First-principles data

According to r2SCAN-D4//ωB97X-D3(BJ), the reactant complex of the gas-phase insertion NbI5 + SiF2 → Nb(SiF2I)I4 (singlet) (remark: not checked against measurements) has a H − H(separated reactants) at 298 K of -35.5 kJ mol⁻¹.